{"compound": "grain boundary diffusion of Cu along the Σ7 (321)[-111] symmetric tilt boundary in fcc Au", "method": "r2SCAN", "remark": "this method missed its lab check; may depend on the cell's width", "migration barrier of the Cu interstitial or interstitialcy (along [-111]) [eV]": 0.82, "migration barrier of the Cu interstitial or interstitialcy (along [1-45]) [eV]": 0.82}